Calculated properties

monoclinic ZrO$_2$, Si-on-Zr substitution, charge -1, spin 1/2, about C1 symmetry, nucleus: Zr with 7 O at 2.04 to 2.28 Å, 3.46 Å from the atom with the most spin by DD-PBE0 on HSE06 geometries (remark: the isotropic part is numerically unsure by about 3 MHz; the isotropic part lacks core polarization) => isotropic component of the ⁹¹Zr hyperfine tensor -7.91 MHz
HfZrO4 in Pc, Sb on Hf's site, polar orthorhombic phase, Hf and Zr in alternate (001) planes, charge -2, spin 1/2, about C1 symmetry, nucleus: Zr with 7 O at 2.08 to 2.29 Å, 3.33 Å from the atom with the most spin by DD-PBE0 on HSE06 geometries (remark: hardly checked against measurements for such a metal; this charge is never the stable one; a lower, rearranged state exists; much of the isotropic part may be the PAW potential's error; the isotropic part is numerically unsure by about 3 MHz; the orbital term is left out, and may be large; the isotropic part lacks core polarization) => isotropic component of the ⁹¹Zr hyperfine tensor 43.7 MHz
zircon-type ZrSiO$_4$, missing Si atom, charge -3, spin 1/2, about Cs symmetry, nucleus: Zr with 8 O at 2.06 to 2.27 Å, 2.06 Å from the atom with the most spin by DD-PBE0 on HSE06 geometries (remark: this charge is never the stable one; the isotropic part is numerically unsure by about 3 MHz; the isotropic part lacks core polarization) => isotropic component of the ⁹¹Zr hyperfine tensor 2.90 MHz